Calculated properties

DD-PBE0 run on substitutional Cl at the O site in low-density amorphous InGaZnO4 (ρ = 5.24 g/cm³), where the host O had bonds of 1.82 Å to Ga, 1.90 Å to Zn and 2.11 Å to In (remark: a learned potential made the glass; not checked against measurements; one site in one model) finished: Fermi level, counted upwards from the conduction band minimum, at which the ion takes two electrons and parts into a neutral O vacancy and a distant ion (charge +1) = -0.63 eV